Simulation summary

compound; space group; system; method; remark; result
zinc sulfide (ZnS); F-43m, No. 216; substitutional O on the S site at the Zn-core 30° Shockley partial, Burgers vector 1/6⟨112⟩, line along ⟨110⟩, glide plane (111), core structure: glide set, unreconstructed, one defect per 15.2 Å of line; HSE06 on r2SCAN geometries; the same calculation in r2SCAN missed its lab check in Si; "binding energy to the dislocation (positive = attractive) at a Fermi level 1.05 eV above the VBM 0.31 eV; binding energy to the dislocation (positive = attractive) at a Fermi level 2.42 eV above the VBM 0.47 eV"
Nb; Im-3m; interstitial S at the 1/2⟨111⟩ edge dislocation, Burgers vector 1/2⟨111⟩, line along ⟨112⟩, glide plane (110), one defect per 8.0 Å of line; r2SCAN on PBEsol geometries; this method missed its lab check in other metals; binding energy to the dislocation (positive = attractive) 1.16 eV
zinc oxide (ZnO); P6₃mc, No. 186; aluminum on the zinc sublattice at a threading mixed dislocation with b = 1/3⟨11-23⟩, 1/3⟨11-23⟩(1-100) slip system, dislocation line along [0001], lowest-energy core configuration found, 1 defect per 10.4 Å of dislocation length; HSE06 on r2SCAN geometries; "the same calculation in r2SCAN missed its lab check in Si; the core shifts or is rebuilt, so it depends on the defects' spacing; may not be converged with the cell's size"; binding energy to the dislocation in charge state +1 (positive = attractive) 0.49 eV
aluminum arsenide (AlAs); F-43m, No. 216; substitutional In on the Al site at the As-core 30° Shockley partial, Burgers vector 1/6⟨112⟩, line along ⟨110⟩, glide plane (111), core structure: glide set, with its core atoms paired along the line, one defect per 16.1 Å of line; DFT (r2SCAN); this method missed its lab check in Si; "binding energy to the dislocation (positive = attractive) at a Fermi level 0.69 eV above the VBM 0.19 eV; binding energy to the dislocation (positive = attractive) at a Fermi level 1.05 eV above the VBM 0.22 eV"
indium phosphide (InP); F-43m, No. 216; V_In at the P core of the full 60° dislocation, Burgers vector 1/2⟨110⟩, line along ⟨110⟩, glide plane (111), core structure: glide set, with a 5/7 ring and a single period, one defect per 16.7 Å of line; DFT (r2SCAN); "this method missed its lab check in Si; the core shifts or is rebuilt, so it depends on the defects' spacing; a neighbour fills the vacancy at the core or in the bulk"; binding energy to the dislocation in charge state 0 (positive = attractive) 2.02 eV
zinc selenide (ZnSe); F-43m, No. 216; Na substituting for Zn at the Zn core of a 30° Shockley partial, Burgers vector 1/6⟨112⟩, line along ⟨110⟩, glide plane (111), core structure: glide set, unreconstructed, one defect per 16.0 Å of line; HSE06 on r2SCAN geometries; "the same calculation in r2SCAN missed its lab check in Si; includes the potential of a charged line, which depends on the cell"; binding energy to the dislocation in charge state -1 (positive = attractive) 0.97 eV
silicon (Si); Fd-3m, No. 227; palladium interstitial at the 30° Shockley partial, Burgers vector 1/6⟨112⟩, line along ⟨110⟩, glide plane (111), core structure: glide set, with its core atoms paired along the line, one defect per 15.4 Å of line; DFT (r2SCAN); this method missed its lab check; "binding energy to the dislocation (positive = attractive) at a Fermi level 0.14 eV above the VBM 0.78 eV; binding energy to the dislocation (positive = attractive) at a Fermi level 0.73 eV above the VBM 0.78 eV"
gallium nitride (GaN); P6₃mc, No. 186; vacant N site at the perfect screw dislocation of basal type, Burgers vector 1/3⟨11-20⟩, line along ⟨11-20⟩, core structure: shuffle set, in the middle of a six-membered ring, one defect per 12.7 Å of line; DFT (r2SCAN); "this method missed its lab check in Si; the core shifts or is rebuilt, so it depends on the defects' spacing"; "binding energy to the dislocation (positive = attractive) at a Fermi level 0.16 eV above the VBM 1.81 eV; binding energy to the dislocation (positive = attractive) at a Fermi level 2.15 eV above the VBM 2.23 eV"
gallium arsenide (GaAs); F-43m, No. 216; Fe replacing Ga at the As-core Frank partial of vacancy type, Burgers vector b = 1/3⟨111⟩, dislocation line ∥ ⟨110⟩, stacking fault plane (111), most stable core found, defect spacing along the line 16.0 Å; dielectric-dependent r2SCAN hybrid on r2SCAN geometries; "the same calculation in r2SCAN missed its lab check in Si; includes the potential of a charged line, which depends on the cell"; binding energy to the dislocation in charge state -1 (positive = attractive) 0.60 eV
silicon carbide (SiC); F-43m, No. 216; interstitial Na at the core of the 30° Shockley partial dislocation with C core atoms, Burgers vector 1/6⟨112⟩, line along ⟨110⟩, glide plane (111), core structure: glide set, with its core atoms paired along the line, one defect per 12.3 Å of line; HSE06 on r2SCAN geometries; the same calculation in r2SCAN missed its lab check in Si; "binding energy to the dislocation (positive = attractive) at a Fermi level 0.53 eV above the VBM 4.48 eV; binding energy to the dislocation (positive = attractive) at a Fermi level 2.23 eV above the VBM 4.48 eV"
boron arsenide (BAs); F-43m, No. 216; substitutional N on the As site at the B-core 90° Shockley partial, Burgers vector 1/6⟨112⟩, line along ⟨110⟩, glide plane (111), core structure: glide set, with the double-period reconstruction, one defect per 13.5 Å of line; DFT (r2SCAN); this method missed its lab check in Si; "binding energy to the dislocation (positive = attractive) at a Fermi level 0.11 eV above the VBM 0.99 eV; binding energy to the dislocation (positive = attractive) at a Fermi level 0.54 eV above the VBM 0.99 eV"
aluminum antimonide (AlSb); F-43m, No. 216; Sb substituting for Al at the Al core of a 30° Shockley partial, Burgers vector 1/6⟨112⟩, line along ⟨110⟩, glide plane (111), core structure: glide set, with its core atoms paired along the line, one defect per 17.5 Å of line; HSE06 on r2SCAN geometries; the same calculation in r2SCAN missed its lab check in Si; binding energy to the dislocation in charge state 0 (positive = attractive) 0.89 eV
boron phosphide (BP); F-43m, No. 216; substitutional Mn on the B site at the P-core 30° Shockley partial, Burgers vector 1/6⟨112⟩, line along ⟨110⟩, glide plane (111), core structure: glide set, with its core atoms paired along the line, one defect per 12.8 Å of line; HSE06 on r2SCAN geometries; the same calculation in r2SCAN missed its lab check in Si; "binding energy to the dislocation (positive = attractive) at a Fermi level 0.16 eV above the VBM 1.86 eV; binding energy to the dislocation (positive = attractive) at a Fermi level 1.68 eV above the VBM 2.26 eV"
gallium phosphide (GaP); F-43m, No. 216; Ga-site As impurity at the Lomer edge dislocation with P core, Burgers vector 1/2⟨110⟩, line along ⟨110⟩, glide plane (001), core structure: 5/7 ring, one defect per 15.4 Å of line; HSE06 on r2SCAN geometries; "the same calculation in r2SCAN missed its lab check in Si; may be much too strong, as the cell's other dislocations add to the shear; the crystal between the cell's cores is strongly sheared"; "E_b to the dislocation (E_b > 0 attractive), E_F at midgap, q_core = 0, q_bulk = +1 1.08 eV; binding energy to the dislocation in charge state +1 (positive = attractive) 0.60 eV; binding energy to the dislocation in charge state 0 (positive = attractive) 1.15 eV; binding energy to the dislocation in charge state -1 (positive = attractive) 1.99 eV"
aluminum nitride (AlN); P6₃mc, No. 186; C substituting for Al at a c-type threading screw dislocation (TSD), b = [0001], line direction [0001], lowest-energy core found, one defect every 10.0 Å along the line; HSE06 on r2SCAN geometries; the same calculation in r2SCAN missed its lab check in Si; "binding energy to the dislocation in charge state +1 (positive = attractive) 5.70 eV; binding energy to the dislocation in charge state -1 (positive = attractive) 7.00 eV"
cadmium telluride (CdTe); F-43m, No. 216; Ag_i at the Te-core interstitial-type Frank partial, Burgers vector b = 1/3⟨111⟩, dislocation line ∥ ⟨110⟩, stacking fault plane (111), most stable core found, defect spacing along the line 18.5 Å; HSE06 on r2SCAN geometries; "the same calculation in r2SCAN missed its lab check in Si; the clean core has a lower form, which was corrected for; includes the potential of a charged line, which depends on the cell"; binding energy to the dislocation in charge state +1 (positive = attractive) 0.76 eV
germanium (Ge); Fd-3m, No. 227; Fe substituting for Ge at the 30° Shockley partial, Burgers vector 1/6⟨112⟩, line along ⟨110⟩, glide plane (111), core structure: glide set, with its core atoms paired along the line, one defect per 16.1 Å of line; DFT (r2SCAN); this method missed its lab check in Si; "binding energy to the dislocation (positive = attractive) at a Fermi level 0.09 eV above the VBM 0.62 eV; binding energy to the dislocation (positive = attractive) at a Fermi level 0.23 eV above the VBM 0.62 eV"
tantalum (Ta); Im-3m, No. 229; F occupying an interstitial site at a ⟨100⟩ dislocation of edge character, slip vector ⟨100⟩ on (011), line sense along ⟨011⟩, one defect per 9.3 Å of dislocation length; RPBE on PBEsol geometries; the same calculation in r2SCAN missed its lab check; binding energy to the dislocation (positive = attractive) 1.74 eV
gallium antimonide (GaSb); F-43m, No. 216; Fe substituting for Ga at the Ga core of a 90° Shockley partial, Burgers vector 1/6⟨112⟩, line along ⟨110⟩, glide plane (111), core structure: glide set, with the double-period reconstruction, one defect per 17.3 Å of line; HSE06 on r2SCAN geometries; "the same calculation in r2SCAN missed its lab check in Si; one charge is missing in this method; includes the potential of a charged line, which depends on the cell; an electronic state is unsure"; "binding energy to the dislocation (positive = attractive) at a Fermi level 0.1 eV above the VBM 0.30 eV; binding energy to the dislocation (positive = attractive) at a Fermi level 0.68 eV above the VBM 0.10 eV"